Computed values

At the HISS level, N_O in amorphous In-Ga-Zn-O (In:Ga:Zn = 1:1:2) (at an O site originally bonded to Zn at 1.92 Å, Zn at 1.95 Å, In at 2.11 Å) (remark: a learned potential made the glass; not checked against measurements, and a related check on crystals missed; one site in one model) shows an O vacancy filling energy relative to ½N2 (q = 0 empty, q = -1 filled, E_F at the CBM, negative if exothermic) of 0.25 eV and an O vacancy filling energy relative to ½N2 (q = +2 empty, q = -1 filled, E_F at the CBM, negative if exothermic) of -0.44 eV.
At the HSE06 level, substitutional N on the O site in amorphous In-Zn-O (In:Zn = 1:3) (at an O site originally bonded to Zn at 1.92 Å, Zn at 2.15 Å, In at 2.17 Å, In at 2.43 Å) (remark: a learned potential made the glass; not checked against measurements, and a related check on crystals missed; one site in one model; includes a lasting rearrangement of the glass) shows an O vacancy filling energy relative to ½N2 (q = 0 empty, q = -1 filled, E_F at the CBM, negative if exothermic) of 0.71 eV and an O vacancy filling energy relative to ½N2 (q = +2 empty, q = -1 filled, E_F at the CBM, negative if exothermic) of 0.83 eV.
At the DD-PBE0 level, F_O in amorphous In-Ga-Zn-O (In:Ga:Zn = 2:1:1) (at an O site originally bonded to Zn at 1.97 Å, In at 2.16 Å, In at 2.18 Å, In at 2.26 Å) (remark: a learned potential made the glass; not checked against measurements; one site in one model) shows an O vacancy filling energy relative to ½F2 (q = 0 empty, q = +1 filled, E_F at the CBM, negative if exothermic) of -4.50 eV and an O vacancy filling energy relative to ½F2 (q = +2 empty, q = +1 filled, E_F at the CBM, negative if exothermic) of -4.93 eV.
At the HSE06 level, the nitrogen-on-oxygen substitutional defect in In2O3 (amorphous) (at an O site originally bonded to In at 2.17 Å, In at 2.18 Å, In at 2.29 Å, In at 2.37 Å) (remark: a learned potential made the glass; not checked against measurements, and a related check on crystals missed; one site in one model) shows an O vacancy filling energy relative to ½N2 (q = +2 empty, q = -1 filled, E_F at the CBM, negative if exothermic) of 3.61 eV.
At the HSE06 level, the nitrogen-on-oxygen substitutional defect in Ga2O3 (amorphous) (at an O site originally bonded to Ga at 1.82 Å, Ga at 1.87 Å, Ga at 2.16 Å) (remark: a learned potential made the glass; not checked against measurements, and a related check on crystals missed; one site in one model) shows an O vacancy filling energy relative to ½N2 (q = 0 empty, q = -1 filled, E_F at the CBM, negative if exothermic) of -0.83 eV and an O vacancy filling energy relative to ½N2 (q = +2 empty, q = -1 filled, E_F at the CBM, negative if exothermic) of -2.15 eV.
According to DD-PBE0, substitutional F on the O site in amorphous In-Ga-O (In:Ga = 3:1) (at an O site originally bonded to Ga at 1.93 Å, Ga at 1.93 Å, In at 2.13 Å) (remark: a learned potential made the glass; not checked against measurements; one site in one model) has an O vacancy filling energy relative to ½F2 (q = 0 empty, q = +1 filled, E_F at the CBM, negative if exothermic) of -4.21 eV and an O vacancy filling energy relative to ½F2 (q = +2 empty, q = +1 filled, E_F at the CBM, negative if exothermic) of -3.74 eV.
According to r²SCAN, F_O in amorphous In-Ga-Zn-O (In:Ga:Zn = 2:3:1) (at an O site originally bonded to Ga at 1.85 Å, Ga at 2.02 Å, In at 2.09 Å) (remark: a learned potential made the glass; not checked against measurements; one site in one model) has an O vacancy filling energy relative to ½F2 (q = 0 empty, q = +1 filled, E_F at the CBM, negative if exothermic) of -4.86 eV and an O vacancy filling energy relative to ½F2 (q = +2 empty, q = +1 filled, E_F at the CBM, negative if exothermic) of -4.14 eV.
According to DD-PBE0, low-density amorphous InGaZnO4 (5.53 g/cm³) with one O atom replaced by F (at an O site originally bonded to Ga at 1.83 Å, Zn at 1.98 Å, In at 2.16 Å, Zn at 2.49 Å) (remark: a learned potential made the glass; not checked against measurements; one site in one model) has an O vacancy filling energy relative to ½F2 (q = 0 empty, q = +1 filled, E_F at the CBM, negative if exothermic) of -4.02 eV and an O vacancy filling energy relative to ½F2 (q = +2 empty, q = +1 filled, E_F at the CBM, negative if exothermic) of -5.89 eV.